Q: What does HSE06 give for LiAlO2 (P41212)?
A: The calculated bandgap is 6.5 eV.